DFT results

Within DFT (PBEsol), nitrogen incorporated on the oxygen sublattice (next to 2 Ir) in pyrochlore iridate Y₂Ir₂O₇ (1/28 substitution) is found to have a density of states within about 0.4 eV of the Fermi level of 0.395 states/eV per atom.
Within MS0, nickel incorporated on the gold sublattice in LaAuAgGe₂ [I-4m2, tetragonal] (with 20% nickel) is found to have a density of states within about 0.4 eV of the Fermi level of 0.300 states/eV per atom.